At the r2SCAN meta-GGA level, Ra2CeRuO6(111) surface [Fm-3m, #225] (on: cation) shows an adsorption energy of OH on a metal or metalloid ion of -1.52 eV.